## HfNb2Si2 (space group P4/mbm)
DFT (r2SCAN) results
density of states within about 0.2 eV of the Fermi level: 0.199 states/eV per atom

## PtSe3TaTe (space group Cm), 2D slab, 4-layer stack
r²SCAN+SOC results
density of states within about 0.2 eV of the Fermi level: 0.555 states/eV per atom

## Pt2Se10SnV2 (space group Cm), 2D slab, 2-layer stack
rVV10 results
density of states within about 0.2 eV of the Fermi level: 0.419 states/eV per atom
spin polarisation near the Fermi level: 53.90 %
largest spin moment on one atom: 1.279 μB

## Al3CuNi4(110) (space group P4/mmm), t_film = 10.2 Å
DFT (LDA) results
density of states within about 0.2 eV of the Fermi level: 0.533 states/eV per atom